According to PET-OMAD-S+D3(BJ) (machine-learned potential), Mg₂Hg₃Te₃SSe (C222₁) has an average volume per atom of 29.4 Å^3/atom.